Simulation summary

Within transition-state theory on optB88-vdW//r2SCAN+rVV10, the reaction Ru(C6H6)(chd·H)* + H2 → RuH(C6H6)* + chd·H2 on methylated amorphous SiO2 (a model of SiOCH), with 2.8 Si-CH3 and 1.4 OH per nm², carrying the product of O-H* + Ru(C6H6)(chd) → O-Ru(C6H6)(chd·H)* (surface cell area 1.45 nm², p = 10 Pa) (remark: not checked against measurements; a lower path may exist; an unconfirmed saddle; one patch of a glass that a learned potential made; the saddle may be that of another motion; the slab may have a lower form; with estimated vibrations) is found to have a lg(r_net / s⁻¹) per site, competing pathways excluded, T = 150 °C of -12.3, a lg(r_net / s⁻¹) per site, competing pathways excluded, T = 250 °C of -9.1, a lg(r_net / s⁻¹) per site, competing pathways excluded, T = 350 °C of -7.0 and a lg(r_net / s⁻¹) per site, competing pathways excluded, T = 450 °C of -5.4.